First-principles data

NaCl-type lutetium bismuthide, (001) surface, 15.3 Å thick / vdW-DF-cx / density of states N(E) averaged over approximately EF ± 0.2 eV: 0.147 states/eV per atom
rhombohedral bismuth (R-3m, No. 166) / PBEsol (remark: doubtful) / density of states N(E) averaged over approximately EF ± 0.2 eV: 0.062 states/eV per atom
WGe₂ (tungsten digermanide) (I4/mmm, No. 139) / LDA / density of states N(E) averaged over approximately EF ± 0.2 eV: 0.316 states/eV per atom / Fermi velocity averaged over the Fermi surface: 4.619 10⁵ m/s
rock salt hafnium carbide, (001) surface, 7.0 Å thick / r2SCAN / density of states N(E) averaged over approximately EF ± 0.2 eV: 0.142 states/eV per atom
HfCoNiSi₂ (I-4m2, No. 119) / PBEsol / density of states N(E) averaged over approximately EF ± 0.2 eV: 0.740 states/eV per atom / maximum local spin moment: 0.065 Bohr magnetons / degree of spin polarisation around EF: 5.41 %
La₂Ni₂I (P-6m2, No. 187) / r2SCAN / density of states N(E) averaged over approximately EF ± 0.2 eV: 0.882 states/eV per atom
TiPdGe (P-62m, No. 189) / PBE / density of states N(E) averaged over approximately EF ± 0.2 eV: 0.472 states/eV per atom
YTiGe (P4/nmm, No. 129), (100) surface, 10.0 Å thick / r2SCAN / density of states N(E) averaged over approximately EF ± 0.2 eV: 1.150 states/eV per atom
NbPt₂ (Immm, No. 71), (010) surface, 4.0 Å thick / PBE (remark: doubtful) / density of states N(E) averaged over approximately EF ± 0.2 eV: 0.798 states/eV per atom
Fe2CoNi (Cmcm) / LDA / density of states N(E) averaged over approximately EF ± 0.2 eV: 0.992 states/eV per atom / degree of spin polarisation around EF: -64.68 % / maximum local spin moment: 2.626 Bohr magnetons
W2GeSi3 (Amm2), (010) surface, 11.5 Å film / PBEsol / density of states N(E) averaged over approximately EF ± 0.2 eV: 0.566 states/eV per atom
NbCrN (P4/nmm), (100) surface, 6.0 Å film / RPBE (remark: doubtful) / density of states N(E) averaged over approximately EF ± 0.2 eV: 0.804 states/eV per atom
MnP-type NiSi (Pnma), (001) surface, 11.2 Å film / AM05 / density of states N(E) averaged over approximately EF ± 0.2 eV: 0.387 states/eV per atom
Ta₂W₂Mo (I4mm, No. 107), (110) surface, 6.8 Å thick / PBE / density of states N(E) averaged over approximately EF ± 0.2 eV: 1.052 states/eV per atom
ZrVC2 (R-3m), (10-10) surface, 5.4 Å film / r2SCAN / density of states N(E) averaged over approximately EF ± 0.2 eV: 0.440 states/eV per atom
Nb₃Te₄ (P6₃/m, No. 176), (0001) surface, 7.3 Å thick / PBE / density of states N(E) averaged over approximately EF ± 0.2 eV: 0.721 states/eV per atom